According to DFT (r2SCAN), Mn substituting for Ti (site 2 of 3) in Ti10Ge7 (P-31m) (substituted fraction x = 1/20) has a substitution energy of 0.94 eV.

According to DFT-PBEsol, Hf3ZrN3 (R3m) has a lowest optical phonon at the zone centre (negative if imaginary) of 43.94 cm⁻¹.

At the PET-OMAD-S (machine-learned potential) level, Pd4Pt4Zn3 (Cm) shows a volume of 14.3 Å³ per atom.

At the PBEsol+DMFT level, a neutral Co-on-Rh antisite in NbRhCo4 (F-43m) (24-atom supercell) shows a largest lasting moment of a d shell in the paramagnet of 1.355 μB and a largest instantaneous moment of a d shell of 1.789 μB.

According to DFT-PBEsol, the ordered Ba0.5Sr0.5 (111) surface (Fd-3m) (d_slab = 11.0 Å) has a surface energy of 0.47 J/m².

At the SOGGA level, a neutral Rh-on-Al antisite in Mg2Rh2Al (P4/mbm) (40-atom supercell, elemental reference states) (remark: doubtful: it includes the strain energy of another functional's geometry) shows a formation energy of 2.44 eV.

According to r2SCAN+D3(BJ), S substituting for As (3-fold site) in alpha-As2Te3 (C2/m) (substituted fraction x = 1/12) has a substitution energy of 0.83 eV.

At the DFT-PBEsol level, Te substituting for S in PdSO4 (C2/c) (substituted fraction x = 1/8) shows a lattice constant a of 7.378 Å, a lattice constant b of 6.470 Å, a lattice constant c of 7.593 Å, a mean distance from the doped site to its 4 nearest neighbours of 1.863 Å and a change in volume per atom of 2.503 %.

According to DFT (r2SCAN), a neutral Y interstitial in YPd3Au4 (C2/m) (32-atom supercell, elemental reference states) (remark: doubtful: a label or description may not fit the structure that was computed) has a formation energy of -1.31 eV.

According to HISS, the SrPdSb (11-20) surface (P63/mmc) (d_slab = 6.7 Å) (remark: doubtful: it includes the strain energy of another functional's geometry) has a surface energy of 0.93 J/m².

According to PET-MAD-S 1.6 (machine-learned potential), Ge substituting for P in Zn2SnSiP4 (I-4) (substituted fraction x = 1/16) has a substitution energy of 1.39 eV.

At the optB88-vdW level, Pb substituting for vanadium in VCo3 (Pm-3m) (substituted fraction x = 1/8) (remark: doubtful: it includes the strain energy of another functional's geometry) shows a substitution energy of 3.03 eV.

At the DFT (r2SCAN) level, Hf2Ir2CoNiGa2 (P-4m2) shows a net magnetic moment of 0.18 μB per atom.

According to HISS, the CaIn3Bi2 (100) surface (C2/c) (d_slab = 10.6 Å) (remark: doubtful: it includes the strain energy of another functional's geometry) has a surface energy of 0.49 J/m².

At the HSE06+D3(BJ) level, an atomically thin sheet of WReSe4 (Pmmn) (3-layer) shows a work function of 4.28 eV.

According to SevenNet-l3i5 (machine-learned potential), Ti5Co (P63/mmc) has a bulk modulus of 115 GPa.

At the hybrid DFT (HSE06) level, Fe substituting for Mo (next to 1 Al, 3 Ti and 4 W) in TiW2Mo4Al (R-3m) (substituted fraction x = 1/16) shows a density of states within about 0.4 eV of the Fermi level of 0.611 states/eV per atom.

According to DFT (r2SCAN), Ga2AlAsTe2S (Cm) has a transverse speed of sound in a polycrystal of 2.355 km/s and an elastic Debye temperature of 258.5 K.

At the DFT-PBEsol level, the MoRuNi (010) surface (P21/m) (d_slab = 4.2 Å) shows a calculated band gap of 0.00 eV.

At the DFT (r2SCAN) level, ZrTiNb2N4 (P3m1) shows a volume of 10.7 Å³ per atom.

At the DFT (r2SCAN) level, Mo2Mn3Co (R-3m) shows a lattice constant a of 4.605 Å, a lattice constant c of 11.77 Å, a density of 9.576 g/cm³, a mean distance to the nearest neighbour of 2.448 Å and a mean distance from Mn to its 6 nearest neighbours of 2.325 Å.

According to DFT (LDA), the Ta2Se3 (110) surface (P21/m) (d_slab = 8.9 Å) has an ionization potential of 3.91 eV.

According to DFT (LDA), the Ti3Cu2 (101) surface (I4/mmm) (d_slab = 12.0 Å) has a density of states within about 0.2 eV of the Fermi level of 1.228 states/eV per atom.

At the hybrid DFT (HSE06) level, the Ca5LaN4 (010) surface (C2/m) (d_slab = 7.2 Å) shows a work function of 2.20 eV.

At the hybrid DFT (HSE06) level, the V3Ru (110) surface (Fm-3m) (d_slab = 4.2 Å) (remark: doubtful) shows a density of states within about 0.2 eV of the Fermi level of 0.665 states/eV per atom.

According to rVV10, HBiSe2O6 (Cmc21) has a lattice constant a of 5.778 Å, a lattice constant b of 6.786 Å and a lattice constant c of 17.49 Å.

At the r2SCAN+SOC level, Ca2Ir4Ga3Al (P-4m2) shows a density of states within about 0.4 eV of the Fermi level of 0.382 states/eV per atom.

According to HSE12s, a neutral Sr interstitial in SrPt2Zn3 (P6/mmm) (36-atom supercell) has a density of states within about 0.4 eV of the Fermi level of 0.343 states/eV per atom.

According to hybrid DFT (HSE06), Cu6Zn5Ge (P2/m) has a density of states within about 0.4 eV of the Fermi level of 0.178 states/eV per atom.

At the GAM level, the Na3CrO4 (100) surface (I-42m) (d_slab = 12.5 Å) (remark: doubtful: it includes the strain energy of another functional's geometry) shows a surface energy of 0.64 J/m².

At the DFT (r2SCAN) level, TiAlBr6 (R-3) shows a volume of 26.1 Å³ per atom.

At the hybrid DFT (HSE06) level, Si substituting for As (site 4 of 4) in InGa6As7 (Imm2) (substituted fraction x = 1/14) shows a calculated widest gap near the Fermi level of 0.987 eV and a calculated gap between filled and empty levels of 0.000 eV.